Simulation summary

hexagonal Zr(0001) grown on tetragonal MgSb2O6(001), fit 3 | r²SCAN+rVV10 (remark: this method failed a lab check: work of separation) | work of separation: 5.91 J/m²
LiSnS2 in R-3m | DFT (r2SCAN) | shear modulus: 32 GPa | Young's modulus: 79 GPa